DFT results

Crystal & System & Method & Remark & Fermi contact term for ¹¹⁵In [MHz] & ¹¹⁵In hyperfine coupling tensor principal component (smallest in magnitude) [MHz] & Principal value of A(¹¹⁵In) with the second-largest magnitude [MHz] & Strongest principal hyperfine coupling to the indium-115 nucleus [MHz] \\
\hline
low-density a-InGaZnO₄ model with ρ = 5.24 g·cm⁻³ & In atom (neighbours O at 2.07, 2.09, 2.13, 2.13 and 2.21 Å; nearest metal Ga at 3.03 Å; 2.12 Å from the defect) at an O vacancy (charge +1; the missing O was bonded to 2 In and 2 Zn; nearest metals In at 1.8 Å, In at 2.1 Å, Zn at 2.2 Å, Zn at 2.3 Å and Ga at 3.4 Å) & LAK on r2SCAN geometries & not checked against measurements; a learned potential made the glass; the isotropic part lacks core polarization; this form is never the stable one in HSE06 & 117 & 89.0 & 92.0 & 171 \\